{"compound": "freestanding (112)-oriented tetragonal ZrO2 (P42/nmc) thin film with a thickness of 8 cation layers", "system": "hkl in the 3.6 × 3.6 × 5.2 Å cell setting, O → 2 F substitution at a coverage of 3 per 37 Å² on each surface", "method": "r2SCAN+rVV10", "remark": "not checked against measurements; it may have no barrier to the lower form; only metastable", "⟨M–O⟩ bond length of 3-coordinated surface O atoms [angstrom]": 2.06, "⟨q_Bader⟩ of surface O_3c [e]": -1.30}
{"compound": "a free-standing (110) film of 8 cation layers cut from polar orthorhombic (Pca21) HfO2", "system": "polar axis c, with 3 × (O replaced by 2 F) on each face per 36 Å² cell", "method": "r2SCAN+rVV10", "remark": "not checked against measurements; it may have no barrier to the lower form; only metastable", "⟨M–O⟩ bond length of 3-coordinated surface O atoms [angstrom]": 2.05, "⟨q_Bader⟩ of surface O_3c [e]": -1.29}
{"compound": "isolated slab with 8 metal-atom layers built from bulk ferroelectric Pca21 Hf0.5Zr0.5O2 in the (111) orientation", "system": "[001] polar axis, Hf and Zr on alternating atomic planes, adsorption of 4 H2O per face plus transfer of 1 H⁺ from the positive to the negative face in each 45 Å² cell", "method": "r2SCAN+rVV10", "remark": "not checked against measurements", "⟨M–O⟩ bond length of 3-coordinated O at the positive polar (P⁺) termination [angstrom]": 2.13, "mean Bader charge of 3-coordinate oxygen at the positively polarised face [e]": -1.31, "⟨M–O⟩ bond length of 4-coordinated O at the positive polar (P⁺) termination [angstrom]": 2.19, "mean Bader charge of 4-coordinate oxygen at the positively polarised face [e]": -1.34, "mean metal–OH distance for OH bonded to 1 metal atom at the positive polar face [angstrom]": 2.10, "average Bader charge of OH coordinated to 1 cation on the positively polarized surface [e]": -0.70}
{"compound": "freestanding (100)-oriented film of θ-phase Al2O3 (C2/m, 3 cation layers thick)", "system": "Miller indices referred to a 11.8 × 2.9 × 5.6 Å cell, clean surface", "method": "r2SCAN+rVV10", "remark": "not checked against measurements", "⟨M–O⟩ bond length of 3-coordinated O at the lower-vacuum-level termination [angstrom]": 1.87, "mean Bader partial charge of O with cation coordination number 3 at the lower-vacuum-level termination [e]": -1.66}